First-principles data

DFT (r2SCAN) gives the mercury beryllium telluride HgBe3Te4 (#121) an electronic dielectric permittivity εel (r2SCAN meta-GGA) of 8.14.